Calculated properties

LiAlSe2 (Pna21) by perturbation theory (r2SCAN) -> ε_inf specified in the AMSET settings 4.5
Bi2NiMnO6 (C2/c) by r2SCAN+U -> ρ_calc 8.87 g/cc, energy above the convex hull of competing phases 15 meV per atom
InTaSe2 (P-6m2) by r2SCAN+rVV10 -> width of the photon-energy range with indefinite permittivity 0.19 eV, C* 8, CIE L* 68, CIELAB red–green component 5, b* 7, lowest of the three principal plasma energies 2.94 eV
LaMg2P2 (P-3m1) by PBEsol -> formation energy from the elements -1.0 eV/atom
AgCdGaTe3 (C222) by HSE06 -> calculated lowest direct bandgap 0.94 eV
CaLaGa3OS6 (P21), (11-1) surface plane by r2SCAN+rVV10 -> specific surface energy 0.9 J m-2
TiRu3O8 (Immm) by r2SCAN, with independent particles -> thin-film extinction coefficient (k) at λ = 365 nm 1.32, real part of the film's complex refractive index at 365 nm 2.45
Cu2ZnSiSe2S2 (Pmn21) by r2SCAN -> shear modulus 34 GPa, modulus of elasticity in tension 90 GPa